Au7Zn5 (space group No. 12) by r²SCAN → lightness (L*) 88, a* (CIELAB colour) 1, CIE b* 5, chroma (C*_ab) 5